Calculated properties

r²SCAN run on Hf2Mg3Zr2 [Cmmm, #65] finished: electron occupation of the 5d subshell per hafnium atom = 3.0, occupied Hf 5d band center relative to the Fermi level = -1.53 eV, electron occupation of the 4d subshell per zirconium atom = 3.3, occupied Zr 4d band center relative to the Fermi level = -1.59 eV
r²SCAN+rVV10 run on C10H8Cl4N2Re [Pc, #7] finished: electron occupation of the 2p subshell per carbon atom = 2.6, DOS-weighted average of E − E_VBM over occupied C 2p states = -5.28 eV, electron occupation of the 3p subshell per chlorine atom = 5.4, DOS-weighted average of E − E_VBM over occupied Cl 3p states = -2.53 eV
r²SCAN run on Ag3Ba3In8 [C2/m, #12] finished: electron occupation of the 5p subshell per indium atom = 2.3, occupied In 5p band center relative to the Fermi level = -2.44 eV
r²SCAN run on LiAc2InS5 [Cmc21] finished: electron occupation of the 3p subshell per sulfur atom = 4.7, DOS-weighted average of E − E_VBM over occupied S 3p states = -1.81 eV